First-principles data

At the r²SCAN+rVV10 level, a tetragonal PbZr<sub>0.5</sub>Ti<sub>0.5</sub>O<sub>3</sub>(001) thin film (space group P4mm) with gold (001) top and bottom electrodes shorted together (16 cation planes thick, ending in (Zr,Ti)O2 below and PbO above, ordered alloy, fcc Au strained to fit the film, abrupt single-domain model, polarized away from the top interface, planes counted from the interface that the polarization points away from) (remark: not checked against measurements) shows a local density of states at the Fermi energy in cation plane 1 of 0.029 per eV per cation, a local density of states at the Fermi energy in cation plane 2 of 0.0077 per eV per cation, a local density of states at the Fermi energy in cation plane 3 of 0.0010 per eV per cation, a local density of states at the Fermi energy in cation plane 4 of 0.00047 per eV per cation, a local density of states at the Fermi energy in cation plane 5 of 3.9e-05 per eV per cation and a local density of states at the Fermi energy in cation plane 6 of 2.8e-05 per eV per cation. At the (RPA+rSE)@PBEsol//r²SCAN+rVV10 level, the reaction 1/2 H2(g) → H(surface) on initially unpassivated GaN(10-10) with hydrogen adsorbed to an areal density of 6.1 atoms/nm² (0.99 nm^2 surface supercell) (remark: not checked against measurements) shows an average reaction energy from zero to this coverage of -0.85 eV.